Computed values

Formula	Symmetry	Case	Functional	Remark	Result	measured
Pt8Co	I4/mmm	ε_biax = +1.5% in the (001) plane, all other strains zero	TM	-	calculated band gap Eg 0.00 eV	-
wurtzite gallium phosphide	P6_3mc	ε_biax = +1.5% in the (10-10) plane, all other strains zero	r2SCAN+D3(BJ)-ATM	-	lowest zone-center optical phonon frequency (negative if imaginary) 83.63 cm^-1; one-third of the trace of the high-frequency dielectric tensor 9.291; mean long-wavelength refractive index 3.048	unstrained GaP (F-43m): refractive index 3.31; unstrained GaP (zincblende, F-43m): electronic permittivity 9.11 (300 K, derived from refractive index data)
Rh3Ag2Sb	P-3m1	+1.2% biaxial strain in the (0001) plane	DFT-PBEsol	-	V/N 15.7 Å3/atom	-
SnPdS4	C2/m	-	r2SCAN+D3(BJ)	-	ΔHf -0.47 eV atom⁻¹	-
GaAl3La2	Pmm2	fixed La2Al3Si cell	DFT-r2SCAN	-	intraband plasma frequency ωp (isotropic average) 3.710 eV; (ρλ)_avg over directions 18.41 10⁻¹⁶ Ω m²	-
TaV2TiC4	R3m	-	PBEsol+DMFT	-	calculated band gap Eg 0.00 eV	-
HgCdBe2Se4	I-4	-	DFT-PBEsol	-	lowest zone-center optical phonon frequency (negative if imaginary) 45.76 cm^-1; one-third of the trace of the high-frequency dielectric tensor 7.972; mean long-wavelength refractive index 2.823	-
HfSeH2	R3m	-	RPA@r2SCAN	-	ΔHf -0.81 eV atom⁻¹	-
Ga4InAgTeS3Se4	Cm	-	DFT-r2SCAN	-	orientationally averaged effective hole mass (harmonic average) 0.865 m₀; maximum zone-centre vibrational frequency of the computational cell 333.0 cm^-1; mixing enthalpy with respect to P-42m AgInGa4S4Se4 and P-42m AgInGa4Te4Se4 0.589 meV atom⁻¹	-
Ga6InAs5Sb2	Imm2	+1% biaxial strain parallel to (001)	HSEsol	-	V/N 24.9 Å3/atom	-
AlCdSiN3	P2_1	+3% biaxial strain parallel to (100)	DFT-HSE06	-	lowest zone-center optical phonon frequency (negative if imaginary) 109.6 cm^-1	-
InCdRh2	P4/mmm	-	SCAN+rVV10	-	DOS near EF (about ±0.2 eV) 0.337 states/eV per atom; ⟨vF⟩ 6.044 10⁵ m/s	-
cubic antiperovskite Mg3NSb	-	at 15 GPa	DFT (LDA)	-	V/N 13.9 Å3/atom	-
TlYGeBr6	P312	-	DFT-PBEsol	-	elastic stiffness c13 11.79 GPa; elastic stiffness c33 13.78 GPa; elastic stiffness c44 7.14 GPa; Voigt-Reuss-Hill Poisson ratio ν_VRH 0.340; vL (polycrystal) 2.278 km/s; polycrystalline transverse sound velocity 1.122 km/s	-
Ga2S2Te	Cc	+1.5% strain applied along the [100] axis	DFT-r2SCAN	without LO-TO splitting	highest optical phonon frequency at Γ 386 cm^-1	-
RbVN2	Fd-3m	-	PBEsol+SOC	-	G_VRH 37.03 GPa; Young's modulus E in the Hill approximation 99.97 GPa; elastic stiffness c11 141.1 GPa; elastic stiffness c12 95.88 GPa; elastic stiffness c44 51.54 GPa; Voigt-Reuss-Hill Poisson ratio ν_VRH 0.350	-